Simulation summary

K3TaNb2O9 in Amm2, No. 38, (100) plane strained biaxially by +4.5%, remaining dimensions unchanged
functional: PBE0@PBE
calculated bandgap energy: 5.13 eV